First-principles data

compound & theory & calculated band gap Eg [eV] & measured \\
\hline
iridarsenite (iridium diarsenide) & GW (G0W0 from HSE06) & 1.37 & optical gap 1.0 eV (298 K, approximate) \\